Computed values

triclinic C₄H₁₀Se [P1], +1.5% biaxial strain parallel to (010), zero out-of-plane strain; LDA; directionally averaged hole effective mass (harmonic mean): 4.029 m0